DFT results

[DFT (LDA)] cesium thallium tin fluoride CsTlSnF₆ [P3m1] (remark: doubtful: it includes the strain energy of another functional's geometry): energy of mixing from Tl2SnF6 and Cs2SnF6 in the P-3m1 structure = 15.46 meV/atom